Simulation summary

MgPt3 (P63/mmc) by r2SCAN meta-GGA → magnetic moment 0.0 μB per atom
FrRb11(OCN)11(SeCN) (P1, No. 1) by r2SCANh → magnetic moment 0.0 μB per atom
SrCdZn3Se5 (P2_13, No. 198) by r2SCAN+rVV10 → magnetic moment 0.0 μB per atom
LuPt (Pm-3m, No. 221) by r2SCAN meta-GGA → magnetic moment 0.0 μB per atom
BiAlO4 (I4_1md, No. 109) by r2SCAN meta-GGA → magnetic moment 0.0 μB per atom
Sr3PoO6 (P21/c) by r2SCAN meta-GGA → magnetic moment 0.0 μB per atom
PbCu16Be7Ge7SiSe32 (P-42m) by HSE06 hybrid DFT → magnetic moment 0.0 μB per atom
Pt4Ga3Ge5 (P-43m, No. 215) by r2SCAN meta-GGA → magnetic moment 0.0 μB per atom
Cu3MgGaGeO6 (C2) by r2SCAN meta-GGA → magnetic moment 0.0 μB per atom
SrIr4Al2Si2 (I4/mmm) by r2SCAN meta-GGA → magnetic moment 0.0 μB per atom
Co2IrP3I5F9 (C2) by r2SCAN meta-GGA → magnetic moment 0.0 μB per atom
RbIn3Ta3WO12 (R-3m, No. 166) by r2SCAN meta-GGA → magnetic moment 0.0 μB per atom